Calculated properties

Q: What does hybrid DFT (HSE06) give for MgK2SiSe4 [I-42m]?
A: The computed E$_g$^dir is 2.619 eV and the harmonic mean of the directional hole effective masses is 1.231 m_0.

Q: What does DFT (r2SCAN) give for V$_2$Co$_4$PtGeSi$_4$ [I4mm]?
A: The net magnetization is 0.3 μB per atom.

Task: estimate the DFT (PBEsol) result for Ru$_2$NiRhAl$_2$ [P4mm] (at 5 GPa).
Answer: DOS within ~0.4 eV of E$_F$ 0.859 states/eV per atom

Task: estimate the DFT (PBEsol) result for BeMnSe$_2$ [I-42d].
Answer: strong optical absorption onset E$_{onset}$ at 10 μm⁻¹ 1.946 eV, optical reflectance for 589 nm light 36.07 %, n at 589 nm 3.766, extinction coefficient κ (λ = 589 nm) 0.920, n at 193 nm 2.658 and extinction coefficient κ (λ = 193 nm) 1.613

Task: estimate the DFT (r2SCAN) result for Pb$_3$HfTiMnO$_9$ [P3m1].
Answer: atomic volume 12 A^3/atom

Q: What does DFT (LDA) give for TiV2MoO6 [R3] (remark: doubtful: it includes the strain energy of another functional's geometry)?
A: The heat of formation is -2.6 eV per atom.

Q: What does DFT (r2SCAN) give for Sn2MgO3 [Pmn21] (-1% biaxial strain in the (001) plane)?
A: The atomic volume is 19 A^3/atom.

Task: estimate the DFT (PBEsol) result for CsRb$_3$P$_2$F$_{10}$ [Pmm2].
Answer: static k value 8

Q: What does PBEsol+D3 give for C$_2$H$_6$Cl$_2$SO [P2$_1$] (at 2 GPa)?
A: The atomic volume is 11 A^3/atom.

Q: What does hybrid DFT (HSE06) give for BaSrYFeO6 [F-43m]?
A: The maximum atom-resolved spin moment is 2.829 μ_B.

Q: What does hybrid DFT (HSE06) give for SrCaFeN2 [C2/m] (-0.75% uniaxial strain along [100])?
A: The net magnetization is 0.0 μB per atom.

Q: What does DFT (PBEsol) give for Tl$_5$HF$_4$ [C2/m] (remark: doubtful)?
A: The effective mass of electrons is 0.38 m_0.